DFT results

Compound; Space group; Case; Theory; Remark; Result
MnZn2WO6; P1; spins 120° spiral; BLYP; -; magnetic moment 0.00 μB per atom
NiCo₃; Pmmn; -; EAM (force field); -; min. optical phonon freq. at Γ (imag. as negative) 130.3 cm-1
Mo₄ZrHfO₁₆; C2; (001)-plane biaxial strain: -0.5%; GW (G₀W₀@r²SCAN); -; "computed smallest direct gap 4.678 eV; median photon energy hν for optical transitions 8.637 eV"
MgNiSn2O6; R3; -; r²SCAN+rVV10; -; effective mass of electrons 0.29 m₀
Rh₂Sr₂GeSi; P4mm; (001)-plane biaxial strain: -2%; HSE; -; DOS within ~0.2 eV of EF 0.398 states/eV per atom
TiNaS₂; P3̄m1; -; GGA-PBEsol; -; "DOS within ~0.2 eV of EF 0.569 states/eV per atom; Fermi velocity averaged over the Fermi surface 3.332 10⁵ m/s; Voigt–Reuss–Hill shear modulus 42.22 GPa; polycrystalline Young's modulus (Hill) 104.7 GPa; c11 130.3 GPa; c12 36.32 GPa"
Pb₇S₆Se; R3̄; -; r²SCAN; doubtful; effective mass of electrons 0.17 m₀
ScCdSbS; R3m; lattice parameters set to CdInSbS values; MACE-MPA-0 (machine-learned potential); -; "Voigt–Reuss–Hill shear modulus 7.86 GPa; polycrystalline Young's modulus (Hill) 21.73 GPa; c11 40.99 GPa; c12 24.46 GPa; c13 25.27 GPa; c33 45.52 GPa"